When tetragonal WRuNi2 (P4/mmm) is calculated with PET-OMat-S (machine-learned potential), the lowest optical phonon at the zone centre (negative if imaginary) is 115.1 cm⁻¹. We ran PET-OMAD-S+D3(BJ) (machine-learned potential) on cubic BaGaH5 (F-43m) and found that its lowest optical phonon at the zone centre (negative if imaginary) is -250.1 cm⁻¹.